According to r2SCAN+rVV10, the etch step SF4(g) → 2 F (each on 1 In) + SF2 (on 1 As) (SF4 breaking its S-F bond) on unpassivated InAs(110) surface (surface unit cell of 1.57 nm²) (remark: the saddle may be that of another motion) has a Bader charge of the reacting S atom at the transition state of 2.04 e and a Bader charge of the reacting F atom at the transition state of -0.71 e.